{"compound": "CuAlO2 with 10^17.5 magnesium dopant atoms per cubic centimetre, synthesized at 1100 °C with the anion share set to 0.6 and the copper share to 1", "method": "VASP (PBEsol)", "common logarithm of the compensating charge per cubic centimetre": 15.46}
{"compound": "+2% strained Os(0001) at 1000 Pa and 25 °C", "method": "RPBE", "energy change of the most favourable swap with the second atomic layer [eV]": 0.00, "Ea(OH + H) [eV]": 0.86}